Calculated properties

Sr2Pt3InSn4 (P-4m2, No. 115) by r²SCAN -> imaginary part of the interband dielectric function at 0.5 eV 66, imaginary part of the interband dielectric function at 0.75 eV 32, imaginary part of the interband dielectric function at 1 eV 22, imaginary part of the interband dielectric function at 1.25 eV 19, imaginary part of the interband dielectric function at 1.5 eV 16, imaginary part of the interband dielectric function at 2 eV 16
Ni9AlGe2 (P4/mmm) by r²SCAN -> imaginary part of the interband dielectric function at 3 eV 9.1, imaginary part of the interband dielectric function at 5 eV 8.1
CaCu4Zn4 (I4/m, No. 87) by r²SCAN -> imaginary part of the interband dielectric function at 3 eV 6.1, imaginary part of the interband dielectric function at 5 eV 5.0
NbIrGa (P-6m2, No. 187) by r²SCAN -> imaginary part of the interband dielectric function at 0.5 eV 19, imaginary part of the interband dielectric function at 0.75 eV 4.8, imaginary part of the interband dielectric function at 1 eV 2.7, imaginary part of the interband dielectric function at 1.25 eV 5.4, imaginary part of the interband dielectric function at 1.5 eV 13, imaginary part of the interband dielectric function at 2 eV 22
Mg14GaSn (Amm2, No. 38) by r²SCAN -> imaginary part of the interband dielectric function at 0.5 eV 205, imaginary part of the interband dielectric function at 0.75 eV 146, imaginary part of the interband dielectric function at 1 eV 75, imaginary part of the interband dielectric function at 1.25 eV 45, imaginary part of the interband dielectric function at 1.5 eV 27, imaginary part of the interband dielectric function at 2 eV 13
SmRhBi (Pnma, No. 62) by r²SCAN -> imaginary part of the interband dielectric function at 3 eV 14, imaginary part of the interband dielectric function at 5 eV 8.7
Mo2RhIr5 (Amm2, No. 38) by r²SCAN -> imaginary part of the interband dielectric function at 3 eV 40, imaginary part of the interband dielectric function at 5 eV 11
CaLa2YTe4 (P2/m, No. 10) by r2SCAN+rVV10 -> imaginary part of the interband dielectric function at 0.5 eV 22, imaginary part of the interband dielectric function at 0.75 eV 4.5, imaginary part of the interband dielectric function at 1 eV 2.1, imaginary part of the interband dielectric function at 1.25 eV 1.9, imaginary part of the interband dielectric function at 1.5 eV 2.5, imaginary part of the interband dielectric function at 2 eV 2.6
La2Pd3Zn2 (Cmcm, No. 63) by r²SCAN -> imaginary part of the interband dielectric function at 0.5 eV 74, imaginary part of the interband dielectric function at 0.75 eV 54, imaginary part of the interband dielectric function at 1 eV 44, imaginary part of the interband dielectric function at 1.25 eV 30, imaginary part of the interband dielectric function at 1.5 eV 22, imaginary part of the interband dielectric function at 2 eV 14
V2PdPt (P4/mmm, No. 123) by r²SCAN -> imaginary part of the interband dielectric function at 0.5 eV 61, imaginary part of the interband dielectric function at 0.75 eV 42, imaginary part of the interband dielectric function at 1 eV 42, imaginary part of the interband dielectric function at 1.25 eV 42, imaginary part of the interband dielectric function at 1.5 eV 35, imaginary part of the interband dielectric function at 2 eV 32
NiPdCuSn (I-4m2, No. 119) by r²SCAN -> imaginary part of the interband dielectric function at 3 eV 10, imaginary part of the interband dielectric function at 5 eV 7.5
LaCu5Zn7 (Imm2, No. 44) by r²SCAN -> imaginary part of the interband dielectric function at 0.5 eV 157, imaginary part of the interband dielectric function at 0.75 eV 82, imaginary part of the interband dielectric function at 1 eV 38, imaginary part of the interband dielectric function at 1.25 eV 26, imaginary part of the interband dielectric function at 1.5 eV 20, imaginary part of the interband dielectric function at 2 eV 18
ScNi2Ga2 (I4/mmm, No. 139) by r²SCAN -> imaginary part of the interband dielectric function at 0.5 eV 86, imaginary part of the interband dielectric function at 0.75 eV 42, imaginary part of the interband dielectric function at 1 eV 36, imaginary part of the interband dielectric function at 1.25 eV 17, imaginary part of the interband dielectric function at 1.5 eV 15, imaginary part of the interband dielectric function at 2 eV 12
BaPd3Si (Imma, No. 74) by r²SCAN -> imaginary part of the interband dielectric function at 0.5 eV 28, imaginary part of the interband dielectric function at 0.75 eV 20, imaginary part of the interband dielectric function at 1 eV 17, imaginary part of the interband dielectric function at 1.25 eV 14, imaginary part of the interband dielectric function at 1.5 eV 15, imaginary part of the interband dielectric function at 2 eV 18
LaAlGe2 (Cmcm, No. 63) by r²SCAN -> imaginary part of the interband dielectric function at 0.5 eV 43, imaginary part of the interband dielectric function at 0.75 eV 31, imaginary part of the interband dielectric function at 1 eV 25, imaginary part of the interband dielectric function at 1.25 eV 26, imaginary part of the interband dielectric function at 1.5 eV 23, imaginary part of the interband dielectric function at 2 eV 22
Fe3Co2 (P4/mmm) by r²SCAN -> imaginary part of the interband dielectric function at 3 eV 18, imaginary part of the interband dielectric function at 5 eV 4.9
BaAg3 (Pmmn, No. 59) by r²SCAN -> imaginary part of the interband dielectric function at 0.5 eV 65, imaginary part of the interband dielectric function at 0.75 eV 34, imaginary part of the interband dielectric function at 1 eV 21, imaginary part of the interband dielectric function at 1.25 eV 19, imaginary part of the interband dielectric function at 1.5 eV 17, imaginary part of the interband dielectric function at 2 eV 9.4
RhZn5 (Immm, No. 71) by r²SCAN -> imaginary part of the interband dielectric function at 3 eV 19, imaginary part of the interband dielectric function at 5 eV 10
Ca4Ga2Ge5 (P2/m, No. 10) by r²SCAN -> imaginary part of the interband dielectric function at 0.5 eV 40, imaginary part of the interband dielectric function at 0.75 eV 24, imaginary part of the interband dielectric function at 1 eV 17, imaginary part of the interband dielectric function at 1.25 eV 21, imaginary part of the interband dielectric function at 1.5 eV 20, imaginary part of the interband dielectric function at 2 eV 17
Ni4IrGa5 (P4/mmm, No. 123) by r²SCAN -> imaginary part of the interband dielectric function at 3 eV 8.9, imaginary part of the interband dielectric function at 5 eV 10
Ba2SrPd (Immm) by r2SCAN+rVV10 -> imaginary part of the interband dielectric function at 0.5 eV 45, imaginary part of the interband dielectric function at 0.75 eV 34, imaginary part of the interband dielectric function at 1 eV 27, imaginary part of the interband dielectric function at 1.25 eV 18, imaginary part of the interband dielectric function at 1.5 eV 15, imaginary part of the interband dielectric function at 2 eV 8.6
NiZn3 (I4/mmm, No. 139) by r²SCAN -> imaginary part of the interband dielectric function at 0.5 eV 68, imaginary part of the interband dielectric function at 0.75 eV 18, imaginary part of the interband dielectric function at 1 eV 7.8, imaginary part of the interband dielectric function at 1.25 eV 6.4, imaginary part of the interband dielectric function at 1.5 eV 8.6, imaginary part of the interband dielectric function at 2 eV 16
Pd7O8 (Pm-3, No. 200) by r²SCAN -> imaginary part of the interband dielectric function at 3 eV 8.8, imaginary part of the interband dielectric function at 5 eV 2.9
La3SbSe2 (Immm, No. 71) by r2SCAN+rVV10 -> imaginary part of the interband dielectric function at 0.5 eV 6.9, imaginary part of the interband dielectric function at 0.75 eV 2.0, imaginary part of the interband dielectric function at 1 eV 1.2, imaginary part of the interband dielectric function at 1.25 eV 0.96, imaginary part of the interband dielectric function at 1.5 eV 1.3, imaginary part of the interband dielectric function at 2 eV 3.7